Computed values

Q: What does GGA-PBEsol give for LaAl (space group Cmcm)?
A: The phonon-limited TCR at room temperature is 0.35 % per K.

Q: What does GGA-PBEsol give for HfCuGe (space group I4/mmm)?
A: The phonon-limited TCR at room temperature is 0.36 % per K.

Q: What does GGA-PBEsol give for Au2PbSb (space group P-6m2)?
A: The phonon-limited TCR at room temperature is 0.34 % per K.

Q: What does GGA-PBEsol give for CaCd2 (space group Imma)?
A: The phonon-limited TCR at room temperature is 0.34 % per K.

Task: estimate the GGA-PBEsol result for TaW3B4 (space group Pmm2).
Answer: phonon-limited TCR at room temperature 0.41 % per K

Q: What does GGA-PBEsol give for Cu2TiAl (space group Fm-3m)?
A: The phonon-limited TCR at room temperature is 0.36 % per K.

Task: estimate the GGA-PBEsol result for Ce3BC3 (space group P4/mmm).
Answer: phonon-limited TCR at room temperature 0.43 % per K

Q: What does GGA-PBEsol give for Li2IrGa (space group F-43m)?
A: The phonon-limited TCR at room temperature is 0.38 % per K.

Task: estimate the GGA-PBEsol result for ThGeSe (space group I4/mmm).
Answer: phonon-limited TCR at room temperature 0.34 % per K

Q: What does GGA-PBEsol give for ZrSiPo (space group P4/nmm)?
A: The phonon-limited TCR at room temperature is 0.39 % per K.

Q: What does GGA-PBEsol give for YbCoIn5 (space group P4/mmm)?
A: The phonon-limited TCR at room temperature is 0.35 % per K.

Q: What does GGA-PBEsol give for ZrRh (space group Cmcm)?
A: The phonon-limited TCR at room temperature is 0.35 % per K.

Task: estimate the GGA-PBEsol result for YbPd2Ge2 (space group I4/mmm).
Answer: phonon-limited TCR at room temperature 0.35 % per K

Q: What does GGA-PBEsol give for NbH (space group Cccm)?
A: The phonon-limited TCR at room temperature is 0.38 % per K.

Task: estimate the GGA-PBEsol result for IrCuGaAl (space group Cmme).
Answer: phonon-limited TCR at room temperature 0.37 % per K

Task: estimate the GGA-PBEsol result for rock-salt LuS.
Answer: phonon-limited TCR at room temperature 0.35 % per K

Q: What does GGA-PBEsol give for BaPtSi (space group P2_13)?
A: The phonon-limited TCR at room temperature is 0.37 % per K.

Task: estimate the GGA-PBEsol result for YbYInH2 (space group I4mm).
Answer: phonon-limited TCR at room temperature 0.36 % per K

Q: What does GGA-PBEsol give for RuSb (space group Pnma)?
A: The phonon-limited TCR at room temperature is 0.35 % per K.

Task: estimate the GGA-PBEsol result for Hf2GeP (space group P63/mmc).
Answer: phonon-limited TCR at room temperature 0.36 % per K

Task: estimate the GGA-PBEsol result for CrB-type SrSi.
Answer: phonon-limited TCR at room temperature 0.38 % per K